Simulation summary

| crystal | space group | system | functional | result | lab value |
|---|---|---|---|---|---|
| tetragonal Sc-Ir-Zn compound Sc3Ir2Zn | P4/mmm | - | HSE | formation energy per atom -0.99 eV/atom | - |
| orthorhombic LaAgOS | Cmme | - | HSE | mass per unit volume 6.189 g cm⁻³; mean nearest-neighbour (NN) spacing 2.398 Å; cell length a 5.787 Å; b 5.782 Å; c-axis lattice parameter 9.456 Å; avg. NN distance at the Ag site (2 neighbors) 2.419 Å | LaAgOS (P4/nmm): density 6.3 g/cm³ (directly measured, not from X-ray cell, measured density) |
| wurtzite InSb | - | -4.5% biaxial strain in the (0001) plane, other dimensions held | GGA-PBEsol | theoretical E_gap 0.00 eV | unstrained InSb (zincblende, F-43m): band gap 0.17 eV (300 K) |
| InGa3N4 | P-43m | - | PET-OMAD-S (machine-learned potential) | formation energy per atom -0.42 eV/atom | - |